Computed values

formula, case, method, remark, magnitude of the dipole-induced potential step across an isolated α-In₂Se₃-type Al₂Se₃ layer on this lattice [V]
vertical heterostructure of one HfSe₂ monolayer on one polar α-In₂Se₃-type Al₂Se₃ monolayer, "1×1 on 1×1 cells, the polar layer strained to fit", r2SCAN+rVV10, not checked against measurements, 1.948